Calculated properties

ZnAg₂Au (I4̄m2) / PET-OMat-S (machine-learned potential) / ΔH_f -0.11 eV/atom
CaBa₂B₂Se₄S₂ (P1̄) / hybrid DFT (HSE06) / ΔH_f -1.37 eV/atom
Si₆CGe₅ (C2) / PET-OMAD-S (machine-learned potential) / ΔH_f 0.08 eV/atom
YAgS₂ (I4₁/amd) / r2SCAN+D3(BJ) / ΔH_f -1.63 eV/atom
K₅H₄Cl (Immm) / SevenNet-0 (machine-learned potential) / ΔH_f -0.53 eV/atom
KAgCdS2 (P2/c) / DFT (LDA) / ΔH_f -0.70 eV/atom
CdSbCl (P2₁/m) / rVV10 / ΔH_f -0.62 eV/atom
Hg₂GeTe₄ (I4̄) / DFT (LDA) (remark: doubtful: it includes the strain energy of another functional's geometry) / ΔH_f -0.07 eV/atom
InVO₂ (R3̄m) / hybrid DFT (HSE06) / ΔH_f -2.01 eV/atom
VAg₃Te₄ (P4̄3m) / SCAN (remark: doubtful: it includes the strain energy of another functional's geometry) / ΔH_f -0.19 eV/atom
scheelite-type LuVO4 (I41/a) / DFT-PBEsol / ΔH_f -3.02 eV/atom
ThNa₂As₂ (P3̄m1) / DFT-PBEsol / ΔH_f -0.81 eV/atom
L12 Pt3In (Pm-3m) / BEEF-vdW / ΔH_f -0.36 eV/atom
Cu₄Sc₃Si₂ (P6̄2m) / PET-MAD-S 1.6 (machine-learned potential) / ΔH_f -0.56 eV/atom
MoHf₃N₄ (Pmm2) / hybrid DFT (HSE06) (remark: doubtful: it includes the strain energy of another functional's geometry) / ΔH_f -1.33 eV/atom
AgNa₃Cs₂F₆ (C2) / DFT (r2SCAN) / ΔH_f -2.60 eV/atom
AgSn2 (Fm-3m) / hybrid DFT (HSE06) / ΔH_f 0.11 eV/atom
Nb2PdSi2 (Immm) / RPA@r2SCAN / ΔH_f -0.66 eV/atom
In₂GeS (R3̄m) / DFT (r2SCAN) / ΔH_f -0.20 eV/atom
H₂Sb₂ZrO₆ (P3̄m1) / SevenNet-l3i5+D3(BJ) (machine-learned potential) / ΔH_f -1.30 eV/atom
WMo3S6Te2 (P3m1) / rVV10 / ΔH_f -0.68 eV/atom
AlHfTi₆ (P6̄m2) / optB88-vdW / ΔH_f -0.09 eV/atom
MnGaSi (I4/mmm) / SevenNet-0 (machine-learned potential) / ΔH_f -0.28 eV/atom
Ga₆PAs₃Sb₂ (P3m1) / DFT (LDA) (remark: doubtful: it includes the strain energy of another functional's geometry) / ΔH_f -0.21 eV/atom